Simulation summary

* cadmium zinc oxide (CdZnO2) (R3m), at the lattice parameters of MgZnO2: r²SCAN ⟨dNN⟩ 1.941 Å, average of the 4 shortest interatomic distances from the Cd site 2.064 Å
* O3-LiNiO2, under biaxial strain of +1.2% in the (0001) plane: PBEsol D(E) averaged from about 0.2 eV below to about 0.2 eV above EF 0.587 states/eV per atom, avg. Fermi velocity vF 1.608 10⁵ m/s, near-EF spin polarization 99.85 %, maximum site-projected spin moment 0.736 Bohr magnetons, strain-induced change in total energy 2.234 meV/atom, mean in-plane stress σ∥ (positive = tensile) 3.965 GPa
* 2H-SnS2 (P-3m1): PET-MAD-S 1.6+D3(BJ) (machine-learned potential) C44 10.38 GPa, VRH Poisson's ratio 0.260
* BaCaV2O6 (P-6m2): optB88-vdW magnetic moment 0.05 μ_B/atom
* Ag-Cu-Sn compound Ag2CuSn (P3m1), external pressure of 2.5 GPa: r²SCAN+D3(BJ) theoretical E_gap 0.00 eV
* barium strontium hafnium oxide (BaSrHf2O6) (Pmm2), +3% (100) biaxial strain, out-of-plane dimension fixed: PBE+rVV10L theoretical direct band gap 3.888 eV
* AlB2N3 (Cm): LDA theoretical E_gap 2.01 eV
* Ga8TeSe7 (P3m1), +1% axial strain in the [11-20] direction: PBE+D3(BJ) strain-induced change in total energy 0.557 meV/atom, uniaxial tensile stress (negative in compression) 0.797 GPa
* copper manganese antimonide (CuMnSb) (I-4m2), -4.5% axial strain in the [100] direction: LDA magnetic moment 0.00 μ_B/atom
* ZrGeSiO6 (P2): r²SCAN cell volume per atom 18.2 Å^3/atom
* zinc-blende AlN: PBE (remark: doubtful) hole eff. mass (directional harmonic avg.) 0.646 m0
* potassium europium nickel arsenide (KEuNi2As2) (P-3m1): PBEsol (remark: doubtful) D(E) averaged from about 0.2 eV below to about 0.2 eV above EF 1.173 states/eV per atom, near-EF spin polarization 35.00 %
* 2H-MoTe2 (P6_3/mmc), external pressure of 1.5 GPa: rev-vdW-DF2 volume strain εV -3.479 %
* Ge2COS (Cc), under biaxial strain of +0.75% in the (001) plane: PBEsol hole eff. mass (directional harmonic avg.) 1.605 m0
* Mg3ZnO4 (C2/m), C2/m order with 46% unlike pairs: MACE-MPA-0 (machine-learned potential) total energy with respect to the C2/m configuration with 42% unlike-atom pairs -1.903 meV/atom
* indium gallium aluminum nitride (InGa3Al2N6) (P-4m2): PBE Voigt–Reuss–Hill shear modulus 93.87 GPa, E_VRH 237.6 GPa, C11 326.2 GPa, C12 48.87 GPa, C13 132.4 GPa